Formula	Theory	Remark	Result
amorphous germanium-antimony-sulfur (14 at.% Ge, 37 at.% Sb and 49 at.% S)	r²SCAN+rVV10	a learned potential made the glass	density ρ 4.233 g/cm3; elastic modulus (E) 23.9 GPa; mean number of nearest neighbours 2.68; average bond length 2.505 Å; per-atom formation energy -0.148 eV/atom
amorphous Co64Y18C10B8	r2SCAN meta-GGA	a learned potential made the glass	density ρ 7.057 g/cm3; mean number of nearest neighbours 11.1; average bond length 2.602 Å; per-atom formation energy 0.0124 eV/atom
amorphous germanium-silicon-tellurium (33 at.% Ge, 33 at.% Si and 34 at.% Te)	r²SCAN+rVV10	a learned potential made the glass	density ρ 4.594 g/cm3; elastic modulus (E) 47.1 GPa; mean number of nearest neighbours 3.32; average bond length 2.509 Å; per-atom formation energy 0.107 eV/atom
amorphous Al88La6Y6 oxynitride with 29% N	r²SCAN+rVV10	a learned potential made the glass	density ρ 3.498 g/cm3; elastic modulus (E) 155 GPa; mean number of nearest neighbours around a cation 4.47; average bond length 1.932 Å; per-atom formation energy -2.69 eV/atom
amorphous Si-Al-Mg-O (cation ratio Si:Al:Mg = 52:37:11)	r²SCAN+rVV10	a learned potential made the glass	density ρ 2.623 g/cm3; elastic modulus (E) 86.6 GPa; mean number of nearest neighbours around a cation 4.20; average bond length 1.738 Å; per-atom formation energy -3.03 eV/atom
amorphous germanium-tellurium-selenium (16 at.% Ge, 72 at.% Te and 12 at.% Se)	r²SCAN+rVV10	a learned potential made the glass	density ρ 5.306 g/cm3; elastic modulus (E) 17.9 GPa; mean number of nearest neighbours 2.43; average bond length 2.676 Å; per-atom formation energy 0.0494 eV/atom
amorphous Ga-Al-Sn-O (cation ratio Ga:Al:Sn = 60:22:18)	r²SCAN+rVV10	a learned potential made the glass	density ρ 5.213 g/cm3; elastic modulus (E) 135 GPa; mean number of nearest neighbours around a cation 4.89; average bond length 1.917 Å; per-atom formation energy -2.21 eV/atom
amorphous Al29B15.6O32.1N23.2	r²SCAN+rVV10	a learned potential made the glass	density ρ 2.798 g/cm3; elastic modulus (E) 158 GPa; mean number of nearest neighbours around a cation 3.85; average bond length 1.730 Å; per-atom formation energy -2.17 eV/atom
amorphous Zr-Bi-Pb-Te-O (cation ratio Zr:Bi:Pb:Te = 29:21:19:31)	r²SCAN+rVV10	a learned potential made the glass	density ρ 6.520 g/cm3; elastic modulus (E) 51.9 GPa; mean number of nearest neighbours around a cation 5.19; average bond length 2.186 Å; per-atom formation energy -2.00 eV/atom
amorphous germanium-arsenic-tellurium (39 at.% Ge, 24 at.% As and 37 at.% Te)	r²SCAN+rVV10	a learned potential made the glass	density ρ 5.330 g/cm3; elastic modulus (E) 29.9 GPa; mean number of nearest neighbours 3.02; average bond length 2.602 Å; per-atom formation energy 0.0838 eV/atom
amorphous Sn52In31Si11Ga6 oxide	r²SCAN+rVV10	a learned potential made the glass	density ρ 6.130 g/cm3; elastic modulus (E) 118 GPa; mean number of nearest neighbours around a cation 5.57; average bond length 2.054 Å; per-atom formation energy -1.90 eV/atom
amorphous Ti88Mg12 oxide	r²SCAN+rVV10	a learned potential made the glass	density ρ 3.859 g/cm3; elastic modulus (E) 119 GPa; mean number of nearest neighbours around a cation 5.59; average bond length 1.951 Å; per-atom formation energy -3.28 eV/atom